crystal  symmetry  case  method  remark  heat of formation [eV/atom]
HfSn2PtS8  C2/m  -  rMS-RPBEl  -  -0.56
YAgSSe  P2₁, No. 4  -  hybrid DFT (HSE06)  -  -1.48
C₁₆H₈F₂N₂Se₂  P2₁/c, No. 14  -  SevenNet-l3i5 (machine-learned potential)  doubtful: it includes the strain energy of another functional's geometry  -0.11
TlScF₆  R3̄, No. 148  -  hybrid DFT (HSE06)  doubtful: it relaxed to a cell whose proportions differ from the given one's by over 8%  -3.03
Nb₈Cu  I4/mmm, No. 139  -  PET-OMat-S (machine-learned potential)  -  0.04
AlGaO₃  R3c, No. 161  -  RPA@r²SCAN  -  -2.76
Nb₃W₄Mo  I4/mmm, No. 139  ordered I4/mmm structure with 50% unlike-atom pairs  PET-OMat-S (machine-learned potential)  -  -0.03
K2TaI6  Fm-3m  -  DFT (PBEsol)  -  -1.06